Task: estimate the r2SCAN result for CoIn8 (#189) (-0.75% biaxial strain in the (0001) plane) (remark: doubtful).
Answer: energy relative to the unstrained cell 0.754 meV/atom

Task: estimate the PET-OMat-S (machine-learned potential) result for η2-AlCu (+0.75% biaxial strain in the (001) plane).
Answer: energy relative to the unstrained cell 1.026 meV/atom and mean in-plane stress, positive in tension 1.546 GPa

Q: What does LAK give for L12 Pd3Sn (#221) (-3% biaxial strain in the (001) plane)?
A: The energy relative to the unstrained cell is 18.09 meV/atom and the mean in-plane stress, positive in tension is -5.997 GPa.

Task: estimate the MACE-MPA-0 (machine-learned potential) result for SrB2PbO6 (#148) (-1.5% biaxial strain in the (0001) plane).
Answer: energy relative to the unstrained cell 3.550 meV/atom and mean in-plane stress, positive in tension -2.897 GPa